Computed values

## cubic perovskite KPaO₃, (100) surface, same orientation, cut at a different position
r2SCAN+rVV10 results
remark: may be polar
surface energy: 1.57 J/m²

## Co1 La1 O6 Ra3 (space group R3̄c, No. 167)
DFT-r2SCAN results
formation energy: -2.56 eV per atom

## Cd-doped AlPO₄ (ATO framework) with a charge-compensating proton
Our DFT code (PBE-D3) results
binding of NH3: 99.5 kJ/mol
binding of H2O: 48.6 kJ/mol
binding of PH3: 46.1 kJ/mol
largest sphere that passes: 4.6 Å

## Br|Si4|H with 20×10¹² holes per cm²
VASP (PBE, rigid bands) results
Stark shift of the gap: 32 meV
capacitance-equivalent thickness: 1.51 nm

## Pa1 Te2 (space group P3̄m1, No. 164)
DFT-PBEsol results
remark: the magnetic order is undecided
largest atomic moment: 0.75 μB
magnetisation: 0.11 T
size of the spin polarisation at Fermi level: 99 %
lead of parallel spins over the best other order: 0.0 meV per magnetic atom

## Ni4 Pr3 Sr1 (space group P2₁/m, No. 11), (001) surface, without spin polarization
DFT-r2SCAN results
surface energy: 0.42 J/m²

## La1 Sb1 Te1 (space group I4/mmm, No. 139), (001) surface
r2SCAN+rVV10 results
surface energy: 0.48 J/m²

## palladium thiophosphate (Pd₃P₂S₈) (space group P3̄m1, No. 164), Hᵢ defect
r2SCAN+rVV10, against HSE06's band edges results
defect's deepest level, from the nearer band edge: 0.79 eV
defect's donor level, below the conduction-band bottom: 0.79 eV
interstitial hydrogen's acceptor level above the valence-band top: 1.81 eV

## Li2ZnO2 (space group P42/nmc)
DFT-r2SCAN results
magnetic moment: 0.00 μB per atom

## GaAs–GaP mixed crystal with 10% GaP and Zn impurities at a density of 10^16.2 cm⁻³ (growth conditions: 800 °C, anion share 0.9)
Our DFT code (r2SCAN) results
log10 of the holes per cm³: 16.16
log10 of the compensating charge per cm³: 15.09
log10 of the solubility per cm³: 20.63
supersaturation: -1.36 eV

## Ba2 H1 Pt1 (space group P3̄m1, No. 164)
r2SCAN+rVV10 results
density: 6.69 g/cm³
cohesive energy: 3.82 eV/atom
states at Fermi level: 0.742 per eV per atom

## Ga2 S5 Zn2 (space group P4̄, No. 81), P_S defect
r2SCAN+rVV10, against HSE06's band edges results
defect's donor level, below the conduction-band bottom: 3.34 eV
dopant's acceptor level above the valence-band top: 0.44 eV
defect's deepest level, from the nearer band edge: 0.44 eV

## Ga1 Ge14 O32 V1 (space group Cmmm, No. 65), (110) surface
r2SCAN+rVV10 results
semilocal ionisation energy: 8.43 eV
semilocal electron affinity: 7.15 eV

## CuI with 10^18 lithium dopant atoms per cubic centimetre, synthesized at 150 °C with the anion share set to 1
VASP (PBEsol with hybrid band edges) results
log10 of the holes per cm³: 18.84
acceptor level: 0.150 eV
log10 of the compensating charge per cm³: 15.21
log10 of the solubility per cm³: 21.03
supersaturation: -0.255 eV

## WS₂ with 10^19.2 tantalum dopant atoms per cubic centimetre, synthesized at 700 °C with the anion share set to 0
VASP (PBEsol with hybrid band edges) results
remark: in holes, at the solubility limit
log10 of the doping limit per cm³: 19.70

## Na3 O3 Sb1 (space group I4̄3m, No. 217)
DFT-r2SCAN results
volume: 15.1 Å³ per atom

## Cs1 Cu4 Se2 Te1 (space group P4/nmm, No. 129)
DFT-r2SCAN results
magnetic moment: 0.00 μB per atom

## SiC: 4H-SiC with 3 O added, structure 8d37e5
Our DFT code (PBEsol) results
energy from the start: -0.98 eV

## Ba1 Bi1 La3 Pb1 (space group P4/nmm, No. 129)
DFT-PBE results
magnetic moment: 0.00 μB per atom

## Si: silicon with 1 C, 2 N and 1 H added, and 1 Si removed, in charge state +1, structure 63320a
DFT-r2SCAN results
energy from the start: -3.01 eV

## Hg1 P1 Pd5 (space group P4/mmm, No. 123)
DFT-r2SCAN results
magnetic moment: 0.00 μB per atom

## Bi4 Cl7 O4 Tl1 (space group C222₁, No. 20), (010) surface
HSE06, with the vacuum from r2SCAN results
ionisation energy by HSE06: 8.23 eV
electron affinity by HSE06: 5.48 eV

## Ir1 Th1 Yb1 (space group Cmcm, No. 63)
r2SCAN+rVV10 results
density: 12.36 g/cm³
energy above competing phases: 40 meV/atom
cohesive energy: 6.08 eV/atom
states at Fermi level: 0.85 per eV per atom

## Ba1 Ge3 La1 Li2 (space group Cmcm, No. 63), (001) surface
DFT-PBE results
work function: 3.42 eV